First-principles data

Q: What does transition-state theory on r2SCAN on r2SCAN+rVV10 geometries give for one CH4 molecule in densified a-SiO2 (remark: not checked against measurements; the glass is a bond-switching model; uncertain by an order of magnitude or more; a real film may be far more permeable)?
A: The median log10 gas permeability over 5 cells (mol·m⁻¹·s⁻¹·Pa⁻¹, dilute limit, 25 °C) is -68.2, the median log10 gas permeability over 5 cells (mol·m⁻¹·s⁻¹·Pa⁻¹, dilute limit, 200 °C) is -48.8, the median log10 gas permeability over 5 cells (mol·m⁻¹·s⁻¹·Pa⁻¹, dilute limit, 400 °C) is -39.0 and the median log10 gas permeability over 5 cells (mol·m⁻¹·s⁻¹·Pa⁻¹, dilute limit, 900 °C) is -28.9.